[MS0] Ca6Mg3AgAu2 (Cmmm, No. 65): energy of formation = -0.4 eV per atom
[DFT-PBEsol] BaCa4Te5 (C2/m, No. 12): transverse speed of sound in a polycrystal = 2.208 km/s, elastic Debye temperature = 227.0 K